Calculated properties

## adsorbed CH3CH2O on Ru(0001) with preadsorbed CH2CHCH2 at 2.9 per nm², slab area 1.02 × 10⁻¹⁴ cm² per cell
r²SCAN+rVV10//rev-vdW-DF2 results
remark: the same calculation in rev-vdW-DF2 missed its lab check on clean surfaces
formation energy (against CH4(g), H2O(g) and H2(g)): 0.94 eV
change in adsorption energy from the clean surface (positive if weaker): 0.22 eV

## Si(CH3)(N(CH3)2) adsorbed on W(110)
rev-vdW-DF2 results
remark: this method missed its lab check
formation energy (against CH4(g), SiH4(g), NH3(g) and H2(g)): -0.53 eV